Formula & Symmetry & Functional & Energy difference ΔE with respect to the R$\bar{3}$m phase [meV atom⁻¹] \\
\hline
O1-NiO2 & P-3m1 & DFT-LDA & -19.63 \\